Crystal; Space group; System; Functional; Remark; Result
Pb2Ti2P3Cl3; P-6m2; at 1 gigapascals; MACE-MPA-0 (machine-learned potential); -; average volume per atom 21.0 Å³ per atom
tantalum(IV) selenide; P6_3/mmc; -; PBE+D3(BJ); -; product of resistivity and electron mean free path along the c direction 35.85 10⁻¹⁶ Ω m²
CaTiO2Te; P4/mmm; -; PBE; -; "density 4.488 g/cc; mean NN distance 2.344 Å; lattice parameter along the a axis 4.035 Å; lattice constant c 5.625 Å; mean distance d_avg of the 6 nearest atoms from the Te site 2.840 Å"
Li2CoCrF7; C2/m; -; PBE+U; -; "lattice parameter along the a axis 12.47 Å; lattice parameter b 7.368 Å; lattice constant c 6.995 Å; interaxial angle β in the conventional cell 123.9 °"
Bi2RuFeO6; C2/m; -; HSE03; -; maximum spin magnetic moment on a single atom 4.139 μ_B
CoNiSi2; Pmc2_1; (010) in-plane biaxial strain of +3%, no out-of-plane cell relaxation; PBEsol; -; electronic DOS in a window of about ±0.2 eV centered on the Fermi energy 0.386 states/eV per atom
TiSiC2; R3m; -; SevenNet-l3i5 (machine-learned potential); -; ΔEf -0.11 eV/atom
Ti4Ta3VC8; C2/m; ε_[001] = -2.4%, uniaxial; rVV10; doubtful: the average over energy may be far from the value at the Fermi level itself, and can even change the other way; electronic DOS in a window of about ±0.4 eV centered on the Fermi energy 0.343 states/eV per atom